Computed values

| Formula | Space group | Theory | Remark | Result |
|---|---|---|---|---|
| U₂NiC₂(110) | I4/mmm, no. 139 | RPBE | on (110), nearest to C and U | energy of N2's fragments side by side in RPBE -2.08 eV |
| BaTa₂O₃(AsO₄)₂ | R3̄m, no. 166 | r2SCAN | - | energy of formation -2.44 eV per atom |
| W₃Si₄ | I4/mmm, no. 139 | r2SCAN | - | density 11.47 g/cm³; cohesive energy 6.35 eV/atom; states at Fermi level 0.148 per eV per atom |
| NiPdGe₂ | Pmn2₁, no. 31 | r2SCAN | - | density 8.71 g/cm³; energy above competing phases 45 meV/atom; cohesive energy 4.42 eV/atom; states at Fermi level 0.28 per eV per atom |